Formula, Space group, System, Functional, Remark, Ideal tensile strength (first peak of the true stress) [GPa], Engineering tensile strain at the peak stress [%], Change in the ideal tensile strength from the pure host's [%]
W, #229, "ordered alloy formed by replacing 1 out of every 16 W atoms with Cu, neutral W15Cu cell of symmetry Pm-3m, in tension along [100], other stresses relaxed", RPBE, not checked against measurements; earlier instabilities weren't tested, 21.5, 12.5, -21.4
Cu, #225, "ordered alloy formed by replacing 1 out of every 16 Cu atoms with Pb, neutral Cu15Pb cell of symmetry Im-3m, in tension along [110], other stresses relaxed", RPBE, not checked against measurements; earlier instabilities weren't tested, 3.11, 6.9, -29.9